Computed values

rhombohedral LiSbTeO₆ (R3, No. 146) was studied in r2SCAN+rVV10, where its V/N equals 10.8 A^3/atom.

Within r²SCAN, monoclinic K₃RhCl₆ (P2₁/c, No. 14) is found to have a V/N of 27.7 A^3/atom.